| crystal | case | theory | remark | aluminum 2p3/2 core-electron binding energy shift (ΔCEBE) from the same level in the substrate [eV] |
|---|---|---|---|---|
| a-Al2O3 (7.2 F/nm²) | surface Al atom (bonded to F and 3 O; 1.6 Å below the adsorbate-free surface's top heavy atom) beside intact adsorbed HBr, θ = 0.90 nm⁻² | HSE06 ΔSCF on r2SCAN+rVV10 geometries | its lab check passed, but had no case like this; one small patch, and a learned potential made the glass; the surface is metastable, as it has a lower form; a bond of the surface opens | -0.16 |